Computed values

Compound	Symmetry	Case	Method	Result
tetragonal Nb<sub>3</sub>Mo<sub>5</sub>	P4/mmm, #123	partner: Ru(0001)	DFT-r2SCAN	r2SCAN work of adhesion to Ru(0001) 4.50 J/m2; wetting ratio W<sub>ad</sub>/2γ with Ru(0001) (r²SCAN) 0.80
Ti6AlGe	P-6m2	partner: Ru(0001), face: (0 0 1)	DFT-r2SCAN	r2SCAN work of adhesion to Ru(0001) 5.43 J/m2
orthorhombic Pr<sub>3</sub>NiTe	Cmcm, #63	partner: Ru(0001)	DFT-r2SCAN	r2SCAN work of adhesion to Ru(0001) 2.51 J/m2
orthorhombic NdNiGe<sub>3</sub>	Cmmm, #65	partner: Ru(0001), face: (0 1 0)	DFT-r2SCAN	r2SCAN work of adhesion to Ru(0001) 3.73 J/m2; wetting ratio W<sub>ad</sub>/2γ with Ru(0001) (r²SCAN) 0.663; interfacial energy with Ru(0001) (r2SCAN) 0.82 J/m2